DFT results

With harmonic transition-state theory on optB88-vdW//rev-vdW-DF2, we obtain for MoO2Br2* → MoO2Br* + Br* on Mo(110) precovered with 14.3 Zn/nm² (cell cross-section 1.12 nm^2) (remark: the same calculation in rev-vdW-DF2 missed its lab check on clean surfaces' barriers; the barrier may be far too high, as the path may not begin at the reactant's lowest pose; DFT didn't follow the whole path; may be too fast, as any rise to the separated fragments isn't counted) a log10 of the forward rate constant in s⁻¹ (200 °C) of 7.7, a log10 of the forward rate constant in s⁻¹ (300 °C) of 8.6, a log10 of the forward rate constant in s⁻¹ (400 °C) of 9.2 and a log10 of the reaction probability per collision from the gas (300 °C) of 0.0.

Calculations on the gas-phase dissociative ionization e⁻ + TiF4(PMe3) → TiF4 + PMe3⁺ + 2 e⁻ with ωB97M-V//ωB97X-D3(BJ) (remark: not checked against measurements) yield a thermochemical threshold energy at 0 K of 8.43 eV.

With r2SCAN+rVV10, we obtain for cation–anion codoped Pca2₁ ZrO2 (Sc on 12.5% of cation sites, F on 6.25% of anion sites) (relaxed lattice parameters and positions (zero stress), one Zr28Sc4O60F4 SQS, no configurational averaging) (remark: not checked against measurements) a calculated band gap (counting any defect levels) of 4.5 eV.

Calculations on the Zr + Ba system (two neutral atoms in free space) (lowest-lying state found, central collision (b = 0), energy in the centre-of-mass frame) with scalar-relativistic PBE0 (remark: not checked against measurements) yield a distance of closest approach (at 1 eV) of 2.184 Å, a distance of closest approach (at 3 eV) of 2.049 Å, a distance of closest approach (at 10 eV) of 1.820 Å, a distance of closest approach (at 30 eV) of 1.564 Å, a distance of closest approach (at 100 eV) of 1.261 Å and a distance of closest approach (at 300 eV) of 0.977 Å.